Calculated properties

formula	symmetry	case	functional	remark	substitutional energy [eV]
In4Al3P6As	R3m	Hg substituting for In (site 1 of 4), 1 in 12	DFT (LDA)	doubtful: it includes the strain energy of another functional's geometry	1.12
Zr4FeNi	I422	Cu substituting for Fe, 1 in 4	DFT-PBEsol	-	-0.02
Sn2Ti2TaSe10	P3m1, #156	As incorporated on the Se sublattice (site 9 of 10), substitution level 1/30	SevenNet-0 (machine-learned potential)	doubtful: it includes the strain energy of another functional's geometry	0.70
MgB7	C2/m	Cl substituting for B (site 1 of 5), 1 in 56	DFT-r2SCAN	-	7.39
Ca3Cu2Zn2Sb4	P-3m1	Cd substituting for Zn, 1 in 6	DFT-HSE06	-	0.07
Cu3KSe2	C2/m, #12	Mg incorporated on the Cu sublattice (9-fold site), substitution level 1/18	r2SCAN+rVV10	-	-0.72
TaYN2	P6_3/mmc, #194	La incorporated on the Y sublattice, substitution level 1/8	DFT-HSE06	doubtful: it includes the strain energy of another functional's geometry	1.72
Al4Pt3IrY2	P-4m2, #115	La incorporated on the Y sublattice, substitution level 1/8	DFT-HSE06	-	0.15
Sn3TiS8	P3m1, #156	I incorporated on the S sublattice (site 7 of 8), substitution level 1/24	r2SCAN+D3(BJ)	-	0.82
1T-PtSe2	P-3m1, #164	Bi incorporated on the Pt sublattice, substitution level 1/9	r2SCAN+rVV10	doubtful: it includes the strain energy of another functional's geometry	1.35
Pb3Zr5	P6_3/mcm, #193	Ti incorporated on the Zr sublattice (8-fold site), substitution level 1/20	DFT-r2SCAN	-	0.29
LaRh2P2	Cmme	Hf substituting for La, 1 in 6	MACE-MPA-0 (machine-learned potential)	-	1.89